Task: estimate the r²SCAN result for BiTeS(010) surface (C2/m, no. 12) (6.4 Å thick).
Answer: work function Φ 4.11 eV

Task: estimate the r²SCAN result for Ge-site Al in a sheet of GeSe (11.1% Al-doped) (remark: doubtful).
Answer: work function Φ 3.48 eV

Task: estimate the HSE result for the (11-20) surface of HfPd4Al3 (R-3m) (6.6 Å film).
Answer: work function Φ 4.47 eV

Q: What does vdW-DF2 give for AgTi2Zr3(101) surface (P4/mmm, no. 123) (11.9 Å thick)?
A: The work function Φ is 3.87 eV.

Q: What does r2SCAN+rVV10 give for Cu2MnMgS4(100) surface (I-42m, no. 121) (5.3 Å thick)?
A: The work function Φ is 5.44 eV.

Task: estimate the rMS-RPBEl result for GaInYLa(110) surface (F-43m, no. 216) (10.5 Å thick).
Answer: work function Φ 3.01 eV

Task: estimate the r²SCAN result for the (100) surface of Zr2Ti4MoN7 (C2/m) (9.6 Å film).
Answer: work function Φ 2.91 eV

Q: What does GGA-PBEsol give for Co2Mn2SiGe(11-20) surface (P-6m2, no. 187) (6.0 Å thick)?
A: The work function Φ is 4.83 eV.

Q: What does GGA-PBEsol give for SnPd8(110) surface (I4/mmm, no. 139) (5.9 Å thick)?
A: The work function Φ is 5.06 eV.

Q: What does HSE give for AlTa2(101) surface (I4/mcm, no. 140) (5.9 Å thick)?
A: The work function Φ is 4.21 eV.

Q: What does GGA-PBEsol give for RuW8(110) surface (I4/mmm, no. 139) (13.3 Å thick)?
A: The work function Φ is 5.09 eV.

Q: What does GGA-PBEsol give for Bi6Y5La(010) surface (C2/m, no. 12) (6.7 Å thick)?
A: The work function Φ is 3.86 eV.

Task: estimate the PBEsol+SOC result for a (001) film of MgY2Se3 (about 9 Å thick (on the ordered crystal's own axes), with Dy for the outermost Y).
Answer: work function Φ 2.34 eV

Task: estimate the r2SCAN+rVV10 result for the (100) surface of Sr2NiH5 (I4mm) (7.8 Å film).
Answer: work function Φ 2.44 eV

Q: What does r²SCAN give for CoTa2Si2(100) surface (C2/m, no. 12) (8.4 Å thick)?
A: The work function Φ is 4.28 eV.

Task: estimate the GAM result for the (110) surface of MnCoPtAl (F-43m) (6.3 Å film).
Answer: work function Φ 4.49 eV

Q: What does r2SCAN+D3(BJ)-ATM give for InCu5(10-10) surface (P-62m, no. 189) (15.9 Å thick)?
A: The work function Φ is 4.42 eV.

Task: estimate the TM result for Ag5Pt4(110) surface (I4/mmm, no. 139) (12.0 Å thick).
Answer: work function Φ 5.29 eV

Task: estimate the GGA-PBEsol result for the (110) surface of ScNiSn (F-43m) (6.5 Å film).
Answer: work function Φ 3.89 eV

Task: estimate the r2SCAN+rVV10 result for NiVGe(110) surface (Pnma, no. 62) (9.3 Å thick).
Answer: work function Φ 4.40 eV

Q: What does r²SCAN give for ZnZr4Hf(110) surface (P4/mmm, no. 123) (8.9 Å thick)?
A: The work function Φ is 3.96 eV.

Task: estimate the HSE result for the (101) surface of Hf2AgZn2 (P4/mbm) (10.2 Å film).
Answer: work function Φ 3.76 eV

Q: What does r²SCAN give for a (111) film of GaRh3 (~13 Å thick)?
A: The work function Φ is 4.96 eV.

Task: estimate the mBEEF result for Ru3NbGe2(101) surface (P4/mmm, no. 123) (11.4 Å thick).
Answer: work function Φ 4.57 eV